Computed values

Crystal	System	Theory	Remark	Spin density integrated over the atom's Voronoi cell [electrons]	Local s-channel spin population (PAW-sphere projection) [electrons]	p-orbital spin population in the atom's PAW sphere [electrons]	d contribution to the site's PAW-sphere spin magnetisation [electrons]
c-silicon	pair made of substitutional Pt and interstitial O (Pt_Si–O_i), charge +1, spin 1/2, about Cs symmetry, nucleus: Si with 1 Pt at 2.33 Å and 3 Si at 2.35 to 2.37 Å, 2.33 Å from the atom with the most spin	HSE06	probably depends on the cell's size	0.119	0.003	0.046	0.002